DFT results

With DFT-r2SCAN, we obtain for trigonal Cr₂S₃ (chromium sesquisulfide) (space group P3̄1c) an opposite-spin valence band edge below the VBM of 0.05 eV and a spin splitting between the conduction band edges of 0.50 eV. Calculations on orthorhombic BaCaBiSbO₆ (space group P222) with DFT-r2SCAN yield an electric field gradient Vzz at Bi of -9.11 ×10²¹ V/m², an asymmetry parameter of the electric field gradient at Bi of 0.36, an unsigned quadrupole coupling constant (QCC) of Bi of 93.0 MHz, a highest NQR transition frequency for Bi of 15.3 MHz, an electric field gradient Vzz at Sb of -1.41 ×10²¹ V/m² and an asymmetry parameter of the electric field gradient at Sb of 0.94.